{"compound": "wurtzite GaN", "space_group": "P63mc", "system": "Os on Ga's site, charge +2, spin 1/2, about Cs symmetry, nucleus: N with 1 Os at 1.88 Å and 3 Ga at 2.02 to 2.06 Å, 1.88 Å from the atom with the most spin, mean of 2 alike", "method": "HSE06 hybrid DFT", "¹⁴N principal hyperfine coupling constant (smallest in magnitude) [MHz]": -3.72, "intermediate-magnitude principal value of the ¹⁴N hyperfine tensor [MHz]": -4.63, "¹⁴N HFC tensor principal value of greatest magnitude [MHz]": 8.51, "core contribution to A_iso(¹⁴N) [MHz]": -3.14}
{"compound": "cubic boron nitride", "system": "point defect Ni_B, charge -1, spin 1, about Cs symmetry, nucleus: N with 3 B at 1.50 to 1.51 Å and 1 Ni at 1.82 Å, 1.82 Å from the atom with the most spin, mean of 2 alike", "method": "HSE06 hybrid DFT", "¹⁴N principal hyperfine coupling constant (smallest in magnitude) [MHz]": 2.28, "intermediate-magnitude principal value of the ¹⁴N hyperfine tensor [MHz]": 2.96, "¹⁴N HFC tensor principal value of greatest magnitude [MHz]": 12.1, "core contribution to A_iso(¹⁴N) [MHz]": -2.83}
{"compound": "wurtzite AlN", "space_group": "P63mc", "system": "Ge on Al's site next to interstitial H, charge -1, spin 1/2, about Cs symmetry, nucleus: N with 3 Al at 1.85 to 1.87 Å and 1 Ge at 2.10 Å, 2.1 Å from the atom with the most spin", "method": "HSE06 hybrid DFT", "remark": "this charge is never the stable one", "¹⁴N principal hyperfine coupling constant (smallest in magnitude) [MHz]": 53.7, "intermediate-magnitude principal value of the ¹⁴N hyperfine tensor [MHz]": 54.0, "¹⁴N HFC tensor principal value of greatest magnitude [MHz]": 72.7, "core contribution to A_iso(¹⁴N) [MHz]": -5.34}
{"compound": "beta-Si3N4", "space_group": "P63/m", "system": "Mg on Si's site next to Si on N's site, charge -2, spin 1/2, on the N site with 3 Si at a mean 1.74 Å, about Cs symmetry, nucleus: N with 3 Si at 1.69 to 1.78 Å, 2.83 Å from the atom with the most spin, mean of 2 alike", "method": "HSE06 hybrid DFT", "¹⁴N principal hyperfine coupling constant (smallest in magnitude) [MHz]": 20.5, "intermediate-magnitude principal value of the ¹⁴N hyperfine tensor [MHz]": 20.8, "¹⁴N HFC tensor principal value of greatest magnitude [MHz]": 29.2, "core contribution to A_iso(¹⁴N) [MHz]": -2.31}